Computed values

the O2 + bare rutile GeO2(110) system (associative (non-dissociative) adsorption at 0.93 nm⁻²) was studied in r²SCAN+rVV10, where its deformation energy of the surface equals 0.01 eV, its deformation energy of the adsorbate equals 0.00 eV, its interaction energy of the deformed adsorbate and surface equals -0.29 eV, its nonlocal dispersion term of the adsorption energy equals -0.14 eV, its zero-point energy change on adsorption equals 0.02 eV and its highest harmonic wavenumber of the adsorbate equals 1618 cm-1.
Within r²SCAN+rVV10, BCl3-adsorbed slab of hydroxylated tetragonal SrTiO3(001), SrO-ended, with 3.3/nm² OH bridging pairs of Sr and 3.3/nm² lattice OH (associative (non-dissociative) adsorption at 0.83 nm⁻²) (remark: the real surface's reconstruction is left out; the surface is metastable, as it has a lower form; at best metastable, as a reacted form is lower in r2SCAN+rVV10; a bond of the surface opens) is found to have a deformation energy of the surface of 1.38 eV, a deformation energy of the adsorbate of 2.78 eV, an interaction energy of the deformed adsorbate and surface of -7.47 eV, a nonlocal dispersion term of the adsorption energy of -0.40 eV, a zero-point energy change on adsorption of 0.03 eV and a highest harmonic wavenumber of the adsorbate of 1177 cm-1.
Within r²SCAN+rVV10, CH4 adsorbed on α-quartz SiO2(10-10) with 7.6 vicinal silanols per nm² (coverage 0.76 per nm², intact) is found to have a deformation energy of the surface of 0.00 eV, a deformation energy of the adsorbate of 0.00 eV, an interaction energy of the deformed adsorbate and surface of -0.14 eV, a nonlocal dispersion term of the adsorption energy of -0.09 eV, a zero-point energy change on adsorption of 0.03 eV and a highest harmonic wavenumber of the adsorbate of 3150 cm-1.
Within r²SCAN+rVV10, SF6 adsorbed on bare wurtzite ZnO(10-10) (coverage 0.75 per nm², intact) is found to have a deformation energy of the surface of 0.00 eV, a deformation energy of the adsorbate of 0.01 eV, an interaction energy of the deformed adsorbate and surface of -0.40 eV and a nonlocal dispersion term of the adsorption energy of -0.24 eV.
RuO4 adsorbed on Si(110), with one H on each top Si atom (coverage 0.80 per nm², intact) was studied in r²SCAN+rVV10 (remark: at best metastable, as a reacted form is lower in r2SCAN+rVV10; a bond of the surface opens), where its deformation energy of the surface equals 2.38 eV, its deformation energy of the adsorbate equals 3.18 eV, its interaction energy of the deformed adsorbate and surface equals -8.36 eV, its nonlocal dispersion term of the adsorption energy equals -0.24 eV, its zero-point energy change on adsorption equals 0.03 eV and its highest harmonic wavenumber of the adsorbate equals 980 cm-1.
Within r²SCAN+rVV10, EtOH/IrO2(110), clean (associative (non-dissociative) adsorption at 0.83 nm⁻²) (remark: the thin slab distorts; at best metastable, as a reacted form is lower in r2SCAN+rVV10) is found to have a deformation energy of the surface of 0.23 eV, a deformation energy of the adsorbate of 0.41 eV, an interaction energy of the deformed adsorbate and surface of -3.27 eV and a nonlocal dispersion term of the adsorption energy of -0.41 eV.
Within r²SCAN+rVV10, a trimethylgallium molecule adsorbed on the bare (110) surface of GaP (associative (non-dissociative) adsorption at 0.80 nm⁻²) (remark: at best metastable, as a reacted form is lower in r2SCAN+rVV10) is found to have a deformation energy of the surface of 0.17 eV, a deformation energy of the adsorbate of 0.44 eV, an interaction energy of the deformed adsorbate and surface of -1.73 eV and a nonlocal dispersion term of the adsorption energy of -0.38 eV.
Within r²SCAN+rVV10, Zr(NMe2)4 adsorbed on hydroxylated bixbyite In2O3(111), with 3.4 bridging OH per nm² (associative (non-dissociative) adsorption at 0.56 nm⁻²) (remark: at best metastable, as a reacted form is lower in r2SCAN+rVV10; a bond of the surface opens) is found to have a deformation energy of the surface of 1.78 eV, a deformation energy of the adsorbate of 1.93 eV, an interaction energy of the deformed adsorbate and surface of -6.01 eV and a nonlocal dispersion term of the adsorption energy of -1.02 eV.
Within r²SCAN+rVV10, the CO2 + bare rutile SnO2(110) system (associative (non-dissociative) adsorption at 0.78 nm⁻²) is found to have a deformation energy of the surface of 0.92 eV, a deformation energy of the adsorbate of 2.59 eV, an interaction energy of the deformed adsorbate and surface of -4.31 eV, a nonlocal dispersion term of the adsorption energy of -0.22 eV, a zero-point energy change on adsorption of 0.05 eV and a highest harmonic wavenumber of the adsorbate of 1857 cm-1.
Ti(NMe2)4 adsorbed on W(110), with half a layer of O in threefold hollows (2×1) (associative (non-dissociative) adsorption at 0.88 nm⁻²) was studied in r²SCAN+rVV10 (remark: at best metastable, as a reacted form is lower in r2SCAN+rVV10), where its deformation energy of the surface equals 0.64 eV, its deformation energy of the adsorbate equals 2.54 eV, its interaction energy of the deformed adsorbate and surface equals -5.14 eV and its nonlocal dispersion term of the adsorption energy equals -1.35 eV.
EtOH adsorbed on GaAs(100)-(2×2), ending in As dimers with one H each (associative (non-dissociative) adsorption at 0.78 nm⁻²) was studied in r²SCAN+rVV10, where its deformation energy of the surface equals 0.01 eV, its deformation energy of the adsorbate equals 0.01 eV, its interaction energy of the deformed adsorbate and surface equals -0.49 eV and its nonlocal dispersion term of the adsorption energy equals -0.21 eV.
Within r²SCAN+rVV10, OH on fluorine-treated MgO(111), bridging F density 13.1 nm⁻² (associative (non-dissociative) adsorption at 1.09 nm⁻²) is found to have a deformation energy of the surface of 0.01 eV, a deformation energy of the adsorbate of 0.00 eV, an interaction energy of the deformed adsorbate and surface of -0.14 eV, a nonlocal dispersion term of the adsorption energy of -0.06 eV, a zero-point energy change on adsorption of 0.04 eV and a highest harmonic wavenumber of the adsorbate of 3692 cm-1.
adsorbed MeCpPtMe3 on an adsorbate-free Ti(0001) surface (associative (non-dissociative) adsorption at 0.84 nm⁻²) was studied in r²SCAN+rVV10 (remark: partly dissociated, with a bond stretched by over 18%; the slab's magnetism is unchecked; the slab's magnetism is probably much exaggerated; at best metastable, as a reacted form is lower in r2SCAN+rVV10), where its deformation energy of the surface equals 1.04 eV, its deformation energy of the adsorbate equals 5.07 eV, its interaction energy of the deformed adsorbate and surface equals -9.38 eV and its nonlocal dispersion term of the adsorption energy equals -0.95 eV.
Within r²SCAN+rVV10, InMe3 adsorbed on β-Si3N4(10-10) with 4.5 NH2 and 4.5 NH per nm² (associative (non-dissociative) adsorption at 0.76 nm⁻²) is found to have a deformation energy of the surface of 0.32 eV, a deformation energy of the adsorbate of 0.27 eV, an interaction energy of the deformed adsorbate and surface of -1.86 eV and a nonlocal dispersion term of the adsorption energy of -0.40 eV.
Within r²SCAN+rVV10, CF4 adsorbed on fluorinated bixbyite Y2O3(111) with 3.1 bridging F per nm² (associative (non-dissociative) adsorption at 0.52 nm⁻²) is found to have a deformation energy of the surface of 0.00 eV, a deformation energy of the adsorbate of 0.01 eV, an interaction energy of the deformed adsorbate and surface of -0.47 eV, a nonlocal dispersion term of the adsorption energy of -0.22 eV, a zero-point energy change on adsorption of 0.02 eV and a highest harmonic wavenumber of the adsorbate of 1291 cm-1.
Within r²SCAN+rVV10, BCl3 on hydroxylated α-Al2O3(0001) (5.1 terminal OH, 5.1 bridging OH per nm²) (associative (non-dissociative) adsorption at 0.73 nm⁻²) (remark: at best metastable, as a reacted form is lower in r2SCAN+rVV10) is found to have a deformation energy of the surface of 0.47 eV, a deformation energy of the adsorbate of 1.30 eV, an interaction energy of the deformed adsorbate and surface of -3.15 eV, a nonlocal dispersion term of the adsorption energy of -0.35 eV, a zero-point energy change on adsorption of 0.03 eV and a highest harmonic wavenumber of the adsorbate of 867 cm-1.
HCOOH on bare La2O3(0001) in its hexagonal polymorph (associative (non-dissociative) adsorption at 0.83 nm⁻²) was studied in r²SCAN+rVV10 (remark: at best metastable, as a reacted form is lower in r2SCAN+rVV10; a bond of the surface opens), where its deformation energy of the surface equals 2.68 eV, its deformation energy of the adsorbate equals 3.28 eV, its interaction energy of the deformed adsorbate and surface equals -7.07 eV, its nonlocal dispersion term of the adsorption energy equals -0.26 eV, its zero-point energy change on adsorption equals 0.04 eV and its highest harmonic wavenumber of the adsorbate equals 3816 cm-1.
Within r²SCAN+rVV10, octafluorocyclobutane adsorbed on bare In0.5Ga0.5As(110) (associative (non-dissociative) adsorption at 0.69 nm⁻²) (remark: the alloy is an ordered stand-in) is found to have a deformation energy of the surface of 0.01 eV, a deformation energy of the adsorbate of 0.01 eV, an interaction energy of the deformed adsorbate and surface of -0.46 eV and a nonlocal dispersion term of the adsorption energy of -0.31 eV.
O2/Au(111), clean surface (associative (non-dissociative) adsorption at 0.86 nm⁻²) was studied in r²SCAN+rVV10 (remark: the real surface's reconstruction is left out), where its deformation energy of the surface equals 0.00 eV, its deformation energy of the adsorbate equals 0.00 eV, its interaction energy of the deformed adsorbate and surface equals -0.16 eV, its nonlocal dispersion term of the adsorption energy equals -0.11 eV, its zero-point energy change on adsorption equals 0.01 eV and its highest harmonic wavenumber of the adsorbate equals 1587 cm-1.
Within r²SCAN+rVV10, SiH3(NMe2) adsorbed on bare Ge(111), with adatoms and rest atoms (2×2) (associative (non-dissociative) adsorption at 0.60 nm⁻²) is found to have a deformation energy of the surface of 0.05 eV, a deformation energy of the adsorbate of 0.10 eV, an interaction energy of the deformed adsorbate and surface of -0.85 eV and a nonlocal dispersion term of the adsorption energy of -0.26 eV.
CoCp(CO)2 adsorbed on bare Cu(100) (associative (non-dissociative) adsorption at 0.99 nm⁻²) was studied in r²SCAN+rVV10 (remark: partly dissociated, with a bond stretched by over 18%), where its deformation energy of the surface equals 0.21 eV, its deformation energy of the adsorbate equals 4.98 eV, its interaction energy of the deformed adsorbate and surface equals -7.23 eV and its nonlocal dispersion term of the adsorption energy equals -0.84 eV.
AlEt3 adsorbed on aminated monoclinic HfO2(001), with 3.8 bridging NH2 and 3.8 bridging OH per nm² (associative (non-dissociative) adsorption at 0.95 nm⁻²) was studied in r²SCAN+rVV10 (remark: the surface is metastable, as it has a lower form), where its deformation energy of the surface equals 0.30 eV, its deformation energy of the adsorbate equals 0.72 eV, its interaction energy of the deformed adsorbate and surface equals -2.82 eV and its nonlocal dispersion term of the adsorption energy equals -0.67 eV.
Zr(NMe2)4 adsorbed on hydroxylated β-Ga2O3(010), with 5.8 terminal OH and 5.8 bridging OH per nm² (associative (non-dissociative) adsorption at 0.73 nm⁻²) was studied in r²SCAN+rVV10 (remark: at best metastable, as a reacted form is lower in r2SCAN+rVV10), where its deformation energy of the surface equals 1.39 eV, its deformation energy of the adsorbate equals 1.73 eV, its interaction energy of the deformed adsorbate and surface equals -5.02 eV and its nonlocal dispersion term of the adsorption energy equals -0.97 eV.
WF6 adsorbed on the Pt(111)(2×2)-O surface with O in fcc hollows at 1/4 ML (associative (non-dissociative) adsorption at 0.94 nm⁻²) was studied in r²SCAN+rVV10, where its deformation energy of the surface equals 0.00 eV, its deformation energy of the adsorbate equals 0.00 eV, its interaction energy of the deformed adsorbate and surface equals -0.46 eV and its nonlocal dispersion term of the adsorption energy equals -0.34 eV.